According to HSE06 hybrid DFT, a defect pair of a vanadium dopant on a silicon site and a vacancy on the carbon sublattice in 4H-carborundum (4H polytype, charge -2, spin 1/2, on the hexagonal site of C and the quasi-cubic site of Si, about Cs symmetry, nucleus: Si with 4 C at 1.84 to 1.92 Å, 3.26 Å from the atom with the most spin, mean of 2 alike) (remark: the isotropic part lacks core polarization) has an isotropic ²⁹Si hyperfine coupling a of -19.6 MHz and an axial ²⁹Si hyperfine coupling b (A∥ = a + 2b) of -0.83 MHz.

At the PBEsol on HSE06 geometries level, the boron-titanium pair (B_Si–Ti_Si) in beta-trisilicon tetranitride (charge 0, spin 1/2, about Cs symmetry, nucleus: Si with 4 N at 1.73 to 1.74 Å, 3.36 Å from the atom with the most spin, mean of 2 alike) (remark: the isotropic part lacks core polarization) shows an isotropic ²⁹Si hyperfine coupling a of 3.66 MHz and an axial ²⁹Si hyperfine coupling b (A∥ = a + 2b) of -0.31 MHz.

At the r²SCAN on HSE06 geometries level, the boron-hafnium pair (B_Si–Hf_Si) in low quartz (silicon(IV) oxide) (charge 0, spin 1/2, about C1 symmetry, nucleus: Si with 4 O at 1.60 to 1.61 Å, 4.26 Å from the atom with the most spin) (remark: the isotropic part lacks core polarization) shows an isotropic ²⁹Si hyperfine coupling a of -1.64 MHz and an axial ²⁹Si hyperfine coupling b (A∥ = a + 2b) of -0.26 MHz.

According to DD-PBE0 on HSE06 geometries, the phosphorus-antimony pair (P_Ge–Sb_Si) in zinc-blende Si₀.₅Ge₀.₅ (an ordered alloy, charge +1, spin 1/2, about C3v symmetry, nucleus: Si with 4 Ge at 2.40 Å, 10.25 Å from the atom with the most spin, mean of 3 alike) (remark: the isotropic part lacks core polarization) has an isotropic ²⁹Si hyperfine coupling a of -7.47 MHz and an axial ²⁹Si hyperfine coupling b (A∥ = a + 2b) of -0.70 MHz.